First-principles data

With r2SCAN, we obtain for sodium on the silicon site (Na_Si) in orthorhombic zirconium disilicide in Cmcm (the lowest of the inequivalent sites) a Bader charge of Na of 0.72 e, a magnetic moment of Na of 0 μB, a relaxation volume of 8.0 Å³, a shortest Na-Si distance of 2.72 Å and a shortest Na-Zr distance of 2.94 Å.